Calculations on rhombohedral B2 Hf1 O6 Sr1 [R3̄c] (with the lattice vectors of BaB₂HfO₆) with HSE06 yield a calculated smallest direct gap of 6.720 eV.